Calculated properties

A Zr atom (bonded to 4 Cl, and to 2 O of the surface) of intact adsorbed ZrCl4 on amorphous SiO2 with 4.1 OH per nm² (coverage 0.69 per nm²) was studied in r2SCAN+rVV10 (remark: one small patch, and a learned potential made the glass; the surface is metastable, as it has a lower form), where its shortest bond length Zr-Cl equals 2.33 Å, its longest bond length Zr-Cl equals 2.44 Å, its shortest bond length Zr-O (to the surface) equals 2.33 Å, its longest bond length Zr-O (to the surface) equals 2.38 Å and its height above the adsorbate-free surface's top heavy atom equals 0.7 Å.